Q: What does r2SCAN+rVV10 give for monoclinic KCeGaS4 [P21/m]?
A: The V/N is 25 A^3/atom.

Task: estimate the r2SCAN+U+rVV10 result for trigonal NaCuPuCl6 [P-31c].
Answer: V/N 25 A^3/atom

Q: What does r2SCAN meta-GGA give for hexagonal NiRu4P3 [P63mc]?
A: The V/N is 13 A^3/atom.

Task: estimate the r2SCAN meta-GGA result for tetragonal La2CrC2 [P42/mnm].
Answer: V/N 17 A^3/atom